First-principles data

(100) face of silicon, 2×1 reconstructed and covered with one hydrogen per dimer atom, after 3.4 hydrogen atoms per square nanometer are swapped for bromine, recoil ejection of SiBr from the surface, SiBr with 3 Si-Si bonds to the surface given 19.03 eV of translational energy straight out along the normal, its Si starting 2.07 Å under the highest atom, single run in a 1.18 nm² cell at 0 K by r²SCAN molecular dynamics → height gain of the SiBr after 72.38 fs 3.53 angstrom, height gain of the SiBr after 84.34 fs 4.02 angstrom, height gain of the SiBr after 96.88 fs 4.51 angstrom, height gain of the SiBr after 109.93 fs 5.01 angstrom, height gain of the SiBr after 123.13 fs 5.51 angstrom